Simulation summary

We ran PBE+D3(BJ) on Bi2Sb2SeTe5 [Cm, monoclinic] and found that its lattice constant a is 15.34 Å, its lattice constant b is 4.225 Å, its lattice constant c is 9.545 Å, its density is 7.417 g/cm³, its mean distance to the nearest neighbour is 2.902 Å and its β of the conventional cell is 93.73 °.